We ran r2SCAN on Mg2RuGa3 in R-3m, rhombohedral and found that its lattice constant a is 5.235 Å, its cell parameter along the c axis is 12.43 Å, its theoretical density is 6.062 g cm⁻³, its nearest-neighbor distance averaged over all atoms is 2.688 Å, its minimum distance from Ga to its nearest neighbors is 2.564 Å and its first-shell Ga bond distance (max.) is 3.081 Å.